At the DFT (r2SCAN) level, orthorhombic Sc6Mg2Fe (Amm2, No. 38) shows a number of electrons in occupied 3d states per Sc atom of 1.9, a DOS-weighted average of E − EF over occupied Sc 3d states of -1.00 eV, a number of electrons in occupied 3d states per Fe atom of 6.9 and a DOS-weighted average of E − EF over occupied Fe 3d states of -1.91 eV. At the r²SCAN+rVV10 level, rhombohedral Cs3CeY3Se8 (R-3m, No. 166) shows a number of electrons in occupied 5p states per Cs atom of 6.0, an occupied Cs 5p band centre relative to the VBM of -8.00 eV, a number of electrons in occupied 5d states per Ce atom of 2.1, a number of electrons in occupied 4f states per Ce atom of 1.0, an occupied Ce 4f band centre relative to the VBM of -0.55 eV and a number of electrons in occupied 4d states per Y atom of 1.7. According to DFT (r2SCAN), Tb2O3 (Ia-3) has a number of electrons in occupied 5d states per Tb atom of 1.2, an occupied Tb 5d band centre relative to the VBM of -1.92 eV, a number of electrons in occupied 2p states per O atom of 4.9 and an occupied O 2p band centre relative to the VBM of -1.33 eV. According to DFT (r2SCAN), KBPO4F (Cc) has a number of electrons in occupied 3p states per K atom of 6.0, an occupied K 3p band centre relative to the VBM of -10.35 eV, a number of electrons in occupied 2p states per B atom of 1.0, an occupied B 2p band centre relative to the VBM of -6.38 eV, a number of electrons in occupied 3p states per P atom of 1.1 and an occupied P 3p band centre relative to the VBM of -5.21 eV.